DFT results

Within ωB97M-V//r2SCAN+rVV10 with a CCSD(T) cluster correction, the etch step (*O)3Si(OH) + HF(g) + NH3(g) → (*O)2SiF(OH) + *OH + NH3(g) (HF breaking the Si-O back bond, with NH3 as the proton's relay) on amorphous SiO2 with 4.1 OH per nm² (at a site where one Si atom starts bonded to O at 1.60, O at 1.63, O at 1.64, O at 1.64 Å, 1.45 nm² cell) (remark: not checked against measurements; a better way to the gas may need less; one patch of a glass that a learned potential made; one site of one small amorphous model; the surface is metastable, as it has a lower form) is found to have a desorption energy of the gaseous product of 0.64 eV.